Calculations on the (100) orthorhombic Zr2Co2Sn surface [#65] (d_slab = 7.8 Å) with PBEsol yield a surface energy of 1.93 J/m2.
Calculations on the (100) orthorhombic La5Ga2 surface [#72] (d_slab = 7.9 Å) with PBEsol yield a surface energy of 1.04 J/m2.
With rVV10, we obtain for monoclinic PdNb2TeSe5 [#8] a formation energy of -0.60 eV/atom.
Calculations on LaSc2AlO6 [R3] with PBEsol (remark: doubtful) yield a hole mass (harmonic mean over directions) of 2.043 m_e.
Calculations on Hg3Zn2Te5 [R3m] with Stillinger-Weber (force field) yield a lowest optical phonon at the zone centre (negative if imaginary) of 21.92 cm⁻¹.
With HSE06+D3(BJ), we obtain for a sheet of Ta3CSe3 [R-3] (1 layer) (remark: doubtful) a calculated smallest direct gap of 0.435 eV.
Calculations on Sc substituting for Zr (site 1 of 2) in Zr3Ir2NiZn2Ga [Cm] (1 in 9) with rVV10 (remark: doubtful: it includes the strain energy of another functional's geometry) yield a substitution energy of -0.09 eV.
With HSE06, we obtain for tetragonal NdCo2B2 [#139] a magnetic moment of 0.63 μB/atom. In experiments on it, the saturation moment per atom is 0.252 μB.
With HSE06, we obtain for a neutral platinum vacancy defect (VPt) (site 1 of 3) in tetragonal Sr2Pt4Ga3Sb [#115] (30 atoms/cell) a density of states within about 0.4 eV of the Fermi level of 0.308 states/eV per atom.
Calculations on trigonal CV2 [#164] with PBEsol+DMFT yield a largest lasting moment of a d shell in the paramagnet of 0.115 μB and a largest instantaneous moment of a d shell of 1.779 μB.
Calculations on a free-standing 2D crystal of Hf2Pt2S3Se5 with LDA (remark: doubtful) yield an electron affinity of 5.19 eV.
Calculations on orthorhombic BaIr2In5 [#71] with PBEsol (remark: without LO-TO splitting) yield a highest zone-center phonon of 239 cm-1.